With r²SCAN, we obtain for MnMo6Se8 Chevrel phase a total magnetic moment per atom of 0.00 μB/atom. Calculations on Cs2CuCrSe4 [Fddd] with r²SCAN+rVV10 yield a total magnetic moment per atom of 0.12 μB/atom. Calculations on Ti4CoRh3 [P4/mmm] with r²SCAN yield a total magnetic moment per atom of 0.09 μB/atom. Calculations on Mn4SiO4(TeO3)Br2 [P21/m] with r²SCAN+U+rVV10 yield a total magnetic moment per atom of 0.00 μB/atom. Calculations on Na3GdMn3O3(AsO4)3 [P63/m] with r²SCAN+U yield a total magnetic moment per atom of 0.76 μB/atom. Calculations on V4RuRh3 [Pmc21] with r²SCAN yield a total magnetic moment per atom of 0.00 μB/atom. With r²SCAN, we obtain for GdCo2SiP [I4mm] a total magnetic moment per atom of 1.67 μB/atom. With r²SCAN+rVV10, we obtain for FeIn2TeSe3 [P1] a total magnetic moment per atom of 0.00 μB/atom. With r²SCAN, we obtain for Ta2Fe5AlB2 [P4/mbm] a total magnetic moment per atom of 0.02 μB/atom. Calculations on BaSr2Cu [Pnna] with r²SCAN yield a total magnetic moment per atom of 0.04 μB/atom. With r²SCAN, we obtain for CuAmOS [P4/nmm] a total magnetic moment per atom of 1.50 μB/atom. Calculations on Ti5CrCo6 [Cmmm] with r²SCAN yield a total magnetic moment per atom of 0.65 μB/atom. With r²SCAN+U+rVV10, we obtain for CuSb2Xe4F20 [I-4] a total magnetic moment per atom of 0.04 μB/atom. With r²SCAN, we obtain for Ba3AuGa [C2/m] a total magnetic moment per atom of 0.04 μB/atom. Calculations on MgFe4Pt5 [P4/mmm] with r²SCAN yield a total magnetic moment per atom of 1.44 μB/atom. Calculations on FrTlCuF6 [Imma] with r²SCAN yield a total magnetic moment per atom of 0.00 μB/atom.